DFT results

Formula & Space group & Method & Mixing energy relative to LiYI₄ and LiYBr₄ in the P2/m structure [meV atom⁻¹] \\
\hline
Li₂Y₂I₅Br₃ & No. 8 & rev-vdW-DF2 & 5.843 \\